{"formula": "Ba3Al2Te6", "sg": "C2/c, monoclinic", "xc": "r2SCAN+rVV10", "field gradient Vzz (Al) [×10²¹ V/m²]": -1.23, "field gradient's asymmetry (Al)": 0.74, "quadrupole coupling size (Al) [MHz]": 4.37, "highest NQR line (Al) [MHz]": 1.21}
{"formula": "Ti3Bi", "sg": "Cmcm", "xc": "DFT-r2SCAN", "field gradient Vzz (Bi) [×10²¹ V/m²]": 5.89, "field gradient's asymmetry (Bi)": 0.32, "quadrupole coupling size (Bi) [MHz]": 60.1, "highest NQR line (Bi) [MHz]": 9.93}
{"formula": "La6IrAg2", "sg": "P21/c, monoclinic", "xc": "DFT-r2SCAN", "field gradient Vzz (Ag) [×10²¹ V/m²]": 6.75, "field gradient's asymmetry (Ag)": 0.97}
{"formula": "Cs5RbF6", "sg": "C2/m, monoclinic", "xc": "DFT-r2SCAN", "field gradient Vzz (Rb) [×10²¹ V/m²]": -0.26, "field gradient's asymmetry (Rb)": 0.53, "quadrupole coupling size (Rb) [MHz]": 0.849, "highest NQR line (Rb) [MHz]": 0.444}
{"formula": "BaErCuS3", "sg": "Cmcm", "xc": "DFT-r2SCAN", "field gradient Vzz (Ba) [×10²¹ V/m²]": -2.92, "field gradient's asymmetry (Ba)": 0.21, "quadrupole coupling size (Ba) [MHz]": 16.7, "highest NQR line (Ba) [MHz]": 8.40, "field gradient Vzz (Cu) [×10²¹ V/m²]": -1.33, "field gradient's asymmetry (Cu)": 0.58}
{"formula": "CaLaNi2Ga4", "sg": "Amm2", "xc": "DFT-r2SCAN", "field gradient Vzz (Ca) [×10²¹ V/m²]": -2.46, "field gradient's asymmetry (Ca)": 0.93, "quadrupole coupling size (Ca) [MHz]": 2.43, "highest NQR line (Ca) [MHz]": 0.472, "field gradient Vzz (La) [×10²¹ V/m²]": 12.3, "field gradient's asymmetry (La)": 0.80}
{"formula": "RbCrCl3", "sg": "C2/c, monoclinic", "xc": "r2SCAN+U+rVV10", "field gradient Vzz (Rb) [×10²¹ V/m²]": 2.37, "field gradient's asymmetry (Rb)": 0.70, "quadrupole coupling size (Rb) [MHz]": 7.66, "highest NQR line (Rb) [MHz]": 4.13}
{"formula": "CuAlSe2 (copper aluminium diselenide)", "sg": "P42/m, tetragonal", "xc": "r2SCAN+rVV10", "field gradient Vzz (Cu) [×10²¹ V/m²]": -10.2, "field gradient's asymmetry (Cu)": 0.29, "quadrupole coupling size (Cu) [MHz]": 54.4, "highest NQR line (Cu) [MHz]": 27.6, "field gradient Vzz (Al) [×10²¹ V/m²]": -0.53, "field gradient's asymmetry (Al)": 0.00}
{"formula": "Hf2Fe3Co", "sg": "R-3m, rhombohedral", "xc": "DFT-r2SCAN", "field gradient Vzz (Hf) [×10²¹ V/m²]": -2.45, "field gradient's asymmetry (Hf)": 0.00, "quadrupole coupling size (Hf) [MHz]": 199, "highest NQR line (Hf) [MHz]": 42.7, "field gradient Vzz (Fe) [×10²¹ V/m²]": -3.88, "field gradient's asymmetry (Fe)": 0.10}
{"formula": "CaFeSi", "sg": "P4/nmm, tetragonal", "xc": "DFT-r2SCAN", "field gradient Vzz (Si) [×10²¹ V/m²]": 0.90, "field gradient's asymmetry (Si)": 0.59}
{"formula": "SrGa2TiO6", "sg": "C2/c", "xc": "DFT-r2SCAN", "field gradient Vzz (Sr) [×10²¹ V/m²]": 8.22, "field gradient's asymmetry (Sr)": 0.56, "quadrupole coupling size (Sr) [MHz]": 60.6, "highest NQR line (Sr) [MHz]": 9.84, "field gradient Vzz (Ga) [×10²¹ V/m²]": -1.13, "field gradient's asymmetry (Ga)": 0.52}
{"formula": "ErRh2Ge2", "sg": "I4/mmm", "xc": "DFT-r2SCAN", "field gradient Vzz (Rh) [×10²¹ V/m²]": -1.63, "field gradient's asymmetry (Rh)": 0.00, "field gradient Vzz (Ge) [×10²¹ V/m²]": 3.13, "field gradient's asymmetry (Ge)": 0.00, "quadrupole coupling size (Ge) [MHz]": 14.8, "highest NQR line (Ge) [MHz]": 2.47}
{"formula": "NbRhAl", "sg": "P63/mmc, hexagonal", "xc": "DFT-r2SCAN", "field gradient Vzz (Nb) [×10²¹ V/m²]": 5.25, "field gradient's asymmetry (Nb)": 0.00, "quadrupole coupling size (Nb) [MHz]": 40.6, "highest NQR line (Nb) [MHz]": 6.77, "field gradient Vzz (Rh) [×10²¹ V/m²]": 2.75, "field gradient's asymmetry (Rh)": 0.00}
{"formula": "SrMgIn2Al", "sg": "I-4m2, tetragonal", "xc": "DFT-r2SCAN", "field gradient Vzz (Sr) [×10²¹ V/m²]": 2.15, "field gradient's asymmetry (Sr)": 0.00, "quadrupole coupling size (Sr) [MHz]": 15.8, "highest NQR line (Sr) [MHz]": 2.64, "field gradient Vzz (Mg) [×10²¹ V/m²]": -1.07, "field gradient's asymmetry (Mg)": 0.00}
{"formula": "ScZr5Ru4", "sg": "P4/mmm, tetragonal", "xc": "DFT-r2SCAN", "field gradient Vzz (Sc) [×10²¹ V/m²]": 1.56, "field gradient's asymmetry (Sc)": 0.00, "quadrupole coupling size (Sc) [MHz]": 8.27, "highest NQR line (Sc) [MHz]": 1.77}
{"formula": "Cs2CdBr2F2", "sg": "I4/mmm, tetragonal", "xc": "r2SCAN+rVV10", "field gradient Vzz (Cs) [×10²¹ V/m²]": 5.45, "field gradient's asymmetry (Cs)": 0.00, "quadrupole coupling size (Cs) [MHz]": 0.452, "highest NQR line (Cs) [MHz]": 0.097, "field gradient Vzz (Cd) [×10²¹ V/m²]": -9.03, "field gradient's asymmetry (Cd)": 0.00}
{"formula": "NbFeCo", "sg": "Imma, orthorhombic", "xc": "DFT-r2SCAN", "field gradient Vzz (Co) [×10²¹ V/m²]": -4.00, "field gradient's asymmetry (Co)": 0.94, "quadrupole coupling size (Co) [MHz]": 40.7, "highest NQR line (Co) [MHz]": 7.89}
{"formula": "tetragonal K2SnCl6", "sg": "P4/mnc", "xc": "r2SCAN+rVV10", "field gradient Vzz (K) [×10²¹ V/m²]": 1.18, "field gradient's asymmetry (K)": 0.22, "quadrupole coupling size (K) [MHz]": 1.71, "highest NQR line (K) [MHz]": 0.864, "field gradient Vzz (Sn) [×10²¹ V/m²]": 1.61, "field gradient's asymmetry (Sn)": 0.00}
{"formula": "Ta4AuAlC2", "sg": "P-6m2", "xc": "DFT-r2SCAN", "field gradient Vzz (Al) [×10²¹ V/m²]": -4.44, "field gradient's asymmetry (Al)": 0.00, "quadrupole coupling size (Al) [MHz]": 15.7, "highest NQR line (Al) [MHz]": 4.72, "field gradient Vzz (C) [×10²¹ V/m²]": 0.11, "field gradient's asymmetry (C)": 0.00}
{"formula": "LaCeO2Br2", "sg": "P4mm, tetragonal", "xc": "r2SCAN+rVV10", "field gradient Vzz (La) [×10²¹ V/m²]": 9.10, "field gradient's asymmetry (La)": 0.01, "quadrupole coupling size (La) [MHz]": 45.3, "highest NQR line (La) [MHz]": 9.71, "field gradient Vzz (O) [×10²¹ V/m²]": -0.40, "field gradient's asymmetry (O)": 0.60}
{"formula": "GdInTe2", "sg": "R-3m, rhombohedral", "xc": "r2SCAN+rVV10", "field gradient Vzz (Gd) [×10²¹ V/m²]": -0.77, "field gradient's asymmetry (Gd)": 0.15, "quadrupole coupling size (Gd) [MHz]": 23.5, "highest NQR line (Gd) [MHz]": 11.8, "field gradient Vzz (In) [×10²¹ V/m²]": -0.84, "field gradient's asymmetry (In)": 0.01}
{"formula": "YSc2Ga6", "sg": "P6/mmm, hexagonal", "xc": "DFT-r2SCAN", "field gradient Vzz (Y) [×10²¹ V/m²]": -2.05, "field gradient's asymmetry (Y)": 0.00, "field gradient Vzz (Sc) [×10²¹ V/m²]": -0.70, "field gradient's asymmetry (Sc)": 0.00, "quadrupole coupling size (Sc) [MHz]": 3.72, "highest NQR line (Sc) [MHz]": 0.797}
{"formula": "KLiMnI4", "sg": "I-4, tetragonal", "xc": "r2SCAN+U+rVV10", "field gradient Vzz (K) [×10²¹ V/m²]": 0.58, "field gradient's asymmetry (K)": 0.00, "quadrupole coupling size (K) [MHz]": 0.851, "highest NQR line (K) [MHz]": 0.425, "field gradient Vzz (Li) [×10²¹ V/m²]": 0.032, "field gradient's asymmetry (Li)": 0.00}
{"formula": "Na3Sc3TiS8", "sg": "R-3m, rhombohedral", "xc": "DFT-r2SCAN", "field gradient Vzz (Na) [×10²¹ V/m²]": -0.39, "field gradient's asymmetry (Na)": 0.09, "quadrupole coupling size (Na) [MHz]": 0.979, "highest NQR line (Na) [MHz]": 0.490, "field gradient Vzz (Sc) [×10²¹ V/m²]": 0.44, "field gradient's asymmetry (Sc)": 0.52}
{"formula": "Y3SiSe2", "sg": "Immm, orthorhombic", "xc": "DFT-r2SCAN", "field gradient Vzz (Si) [×10²¹ V/m²]": 0.98, "field gradient's asymmetry (Si)": 0.37, "field gradient Vzz (Se) [×10²¹ V/m²]": -2.22, "field gradient's asymmetry (Se)": 0.23}
{"formula": "FePa2S6", "sg": "P21/c", "xc": "DFT-r2SCAN", "field gradient Vzz (Fe) [×10²¹ V/m²]": -11.1, "field gradient's asymmetry (Fe)": 0.36}
{"formula": "Lu(IO3)3", "sg": "P21/c, monoclinic", "xc": "DFT-r2SCAN", "field gradient Vzz (Lu) [×10²¹ V/m²]": -12.2, "field gradient's asymmetry (Lu)": 0.99, "quadrupole coupling size (Lu) [MHz]": 1034, "highest NQR line (Lu) [MHz]": 198}
{"formula": "LaCuSe2", "sg": "P21/c", "xc": "DFT-r2SCAN", "field gradient Vzz (La) [×10²¹ V/m²]": -7.76, "field gradient's asymmetry (La)": 0.17, "quadrupole coupling size (La) [MHz]": 38.7, "highest NQR line (La) [MHz]": 8.26, "field gradient Vzz (Cu) [×10²¹ V/m²]": 1.63, "field gradient's asymmetry (Cu)": 0.33}
{"formula": "MgBr2·6H2O", "sg": "C2/m", "xc": "r2SCAN+rVV10", "field gradient Vzz (Mg) [×10²¹ V/m²]": -0.154, "field gradient's asymmetry (Mg)": 0.40, "quadrupole coupling size (Mg) [MHz]": 0.743, "highest NQR line (Mg) [MHz]": 0.216, "field gradient Vzz (Br) [×10²¹ V/m²]": 4.58, "field gradient's asymmetry (Br)": 0.17}
{"formula": "ScRhGe", "sg": "Pnma, orthorhombic", "xc": "DFT-r2SCAN", "field gradient Vzz (Sc) [×10²¹ V/m²]": -1.70, "field gradient's asymmetry (Sc)": 0.55, "quadrupole coupling size (Sc) [MHz]": 9.05, "highest NQR line (Sc) [MHz]": 1.88, "field gradient Vzz (Rh) [×10²¹ V/m²]": 4.68, "field gradient's asymmetry (Rh)": 0.77}
{"formula": "Sc2Mg2Ag2CdTl", "sg": "P-4m2, tetragonal", "xc": "DFT-r2SCAN", "field gradient Vzz (Sc) [×10²¹ V/m²]": 0.08, "field gradient's asymmetry (Sc)": 0.61, "quadrupole coupling size (Sc) [MHz]": 0.445, "highest NQR line (Sc) [MHz]": 0.092, "field gradient Vzz (Mg) [×10²¹ V/m²]": -0.18, "field gradient's asymmetry (Mg)": 0.95}
{"formula": "Ca2La3YTe6", "sg": "C2/m, monoclinic", "xc": "r2SCAN+rVV10", "field gradient Vzz (Ca) [×10²¹ V/m²]": -0.10, "field gradient's asymmetry (Ca)": 0.31, "quadrupole coupling size (Ca) [MHz]": 0.103, "highest NQR line (Ca) [MHz]": 0.022, "field gradient Vzz (Y) [×10²¹ V/m²]": 0.73, "field gradient's asymmetry (Y)": 0.58}